Calculated properties

An isolated sheet of ordered SnS1.25Te0.5Se0.25 was studied in GGA-PBEsol (remark: doubtful: it includes the strain energy of another functional's geometry), where its energy of mixing from Sn4S5Se3 and Sn4S5Te3 as such sheets equals 9.345 meV/atom.